DFT results

CePmS3 (Pnma, No. 62) | DFT (r2SCAN) | average Bader volume per Ce atom: 19.7 Å³ | average Bader volume per Pm atom: 18.2 Å³ | average Bader volume per S atom: 27.1 Å³
cobalt monogermanide (CoGe) (C2/m, No. 12) | DFT (r2SCAN) | average Bader volume per Co atom: 11.3 Å³ | average Bader volume per Ge atom: 13.1 Å³